DFT results

We ran r2SCAN with semicore states on an In atom (bonded to 5 O at 2.13 to 2.28 Å) in non-crystalline In-Zn oxide of metal composition In:Zn = 2:1 (defect-free, melt-quenched sample 6) (remark: such values missed their lab check, which had only other elements; a learned potential made the glass) and found that its quadrupole coupling C_Q of ¹¹⁵In is 128 MHz.